{"formula": "tetragonal PtAuSn₄", "sg": "P4/mmm, tetragonal", "xc": "PET-MAD-S 1.6 (machine-learned potential)", "remark": "without LO-TO splitting", "top optical phonon [cm⁻¹]": 149}
{"formula": "Cs4Au2AsBi", "sg": "Amm2", "case": "Sn substituting for Bi, 1 in 4", "xc": "HSE06", "lattice constant a [Å]": 7.215, "lattice constant b [Å]": 11.53, "lattice constant c [Å]": 7.984, "mean distance from the doped site to its 2 nearest neighbours [Å]": 2.683, "change in volume per atom [%]": -0.073}
{"formula": "tetragonal CaRh₂GaGe (100)", "sg": "P4/nmm, tetragonal", "case": "8.3 Å film", "xc": "vdW-DF", "density of states within about 0.2 eV of the Fermi level [states/eV per atom]": 0.456}
{"formula": "Bi₂S₂Se", "case": "ultrathin sheet", "xc": "r²SCAN", "electron affinity [eV]": 5.2}
{"formula": "monoclinic HfNb₂Ga₃", "sg": "P2/m, monoclinic", "xc": "r²SCAN", "density of states within about 0.4 eV of the Fermi level [states/eV per atom]": 0.426}
{"formula": "monoclinic Ru₂NiAgAl₆", "sg": "C2, monoclinic", "case": "point defect Si_{Al} (site 4 of 6), 1 in 18", "xc": "HSE06", "density of states within about 0.4 eV of the Fermi level [states/eV per atom]": 0.155}
{"formula": "Cs2MoOF5", "sg": "I4mm", "xc": "r²SCAN", "volume [Å³ per atom]": 21}
{"formula": "BeZnTe2", "sg": "I-42d", "case": "(110) surface, 6.2 Å film", "xc": "HSE06", "surface energy [J/m²]": 0.4}
{"formula": "trigonal Mo₃VS₆Se₂", "sg": "P3m1, trigonal", "xc": "vdW-DF2", "density of states within about 0.4 eV of the Fermi level [states/eV per atom]": 0.172, "spin polarisation near the Fermi level [%]": -29.24, "largest spin moment on one atom [μB]": 0.752}
{"formula": "Pt3Ni5GeSi3", "sg": "Pm", "xc": "r2SCAN+rVV10", "density of states within about 0.4 eV of the Fermi level [states/eV per atom]": 0.221}
{"formula": "MgAgAs-type TiPtGe", "case": "point defect Rh_{Ti}, 1 in 8", "xc": "r²SCAN", "net spin moment of the cell [μB]": 1, "largest spin moment on one atom [μB]": 0.627}
{"formula": "tetragonal Ba₂IrO₄", "sg": "I4/mmm, tetragonal", "case": "point defect Cs_{Ba}, 25% Cs", "xc": "HSE06", "density of states within about 0.4 eV of the Fermi level [states/eV per atom]": 0.269}
{"formula": "Ag2TeI4", "sg": "I4/m", "xc": "PBEsol", "theoretical smallest direct gap [eV]": 1.520}
{"formula": "rhombohedral CoPd (101̄1)", "sg": "R3̄m, rhombohedral", "case": "9.1 Å film", "xc": "r²SCAN", "net moment [μB per atom]": 1.1}
{"formula": "monoclinic AlPS₄", "sg": "C2/m, monoclinic", "case": "ultrathin sheet, 1 layer", "xc": "LDA", "ionization potential [eV]": 6.4}
{"formula": "Ru4GeSi3", "sg": "P4/mmm", "case": "(110) surface, 4.1 Å film", "xc": "r²SCAN", "work function [eV]": 4.8}
{"formula": "orthorhombic Sc₃Cu (010)", "sg": "Immm, orthorhombic", "case": "4.8 Å film", "xc": "HSE06", "work function [eV]": 3.4}
{"formula": "monoclinic Pb₄SnSe₄Te (010)", "sg": "Cm, monoclinic", "case": "8.7 Å film", "xc": "SG4", "remark": "doubtful: it includes the strain energy of another functional's geometry", "surface energy [J/m²]": 0.3}
{"formula": "tetragonal Rh₂CoAl₃ (101)", "sg": "P4/mmm, tetragonal", "case": "11.1 Å film", "xc": "HSE06", "density of states within about 0.2 eV of the Fermi level [states/eV per atom]": 0.253, "spin polarisation near the Fermi level [%]": 5.92, "largest spin moment on one atom [μB]": 1.374}
{"formula": "rhombohedral Sc₈C₃NS₃", "sg": "R3̄m, rhombohedral", "case": "neutral point defect C_{S}, 30-atom cell, from the pure elements", "xc": "r2SCAN+D3(BJ)", "defect formation energy [eV]": 4.2}
{"formula": "monoclinic CaY₂Cu₂Al₇", "sg": "C2/m, monoclinic", "xc": "r²SCAN", "density of states within about 0.4 eV of the Fermi level [states/eV per atom]": 0.373}
{"formula": "Mg2ZrFeRh4", "sg": "P4/mmm", "case": "Cu substituting for Mg (site 1 of 2), 1 in 8", "xc": "r²SCAN", "density of states within about 0.4 eV of the Fermi level [states/eV per atom]": 0.358, "spin polarisation near the Fermi level [%]": -9.21, "net spin moment of the cell [μB]": 17.32, "largest spin moment on one atom [μB]": 3.494}
{"formula": "4Hb-TaS₂", "sg": "P6₃/mmc, hexagonal", "xc": "HISS+SOC", "theoretical band gap [eV]": 0.0}
{"formula": "orthorhombic CrNi₃Mo₄B₄", "sg": "Aem2, orthorhombic", "xc": "HSE06", "remark": "doubtful: it includes the strain energy of another functional's geometry", "energy of formation [eV per atom]": -0.1}